According to r²SCAN+D3(BJ)-ATM, Ca2ClFAt2 in P-4m2 (remark: doubtful: the cell and its end members may not have kept one structure) has a ΔH_mix relative to CaFAt (P4/nmm) and CaClAt (P4/nmm) of 97.58 meV/atom.